## Ni2In-type calcium dihydride
r2SCAN meta-GGA results
bulk over shear modulus: 1.54
longitudinal sound speed: 6.69 km/s
transverse sound speed: 3.94 km/s
mean sound speed: 4.37 km/s
Debye temperature: 583 K
minimum lattice thermal conductivity: 1.6 W/(m K)

## NiRhZnIn (Pmmm, no. 47)
r2SCAN meta-GGA results
remark: metallic, and in good metals electrons carry most of the heat
bulk over shear modulus: 2.41
longitudinal sound speed: 5.07 km/s
transverse sound speed: 2.62 km/s
mean sound speed: 2.93 km/s
Debye temperature: 360 K
minimum lattice thermal conductivity: 0.98 W/(m K)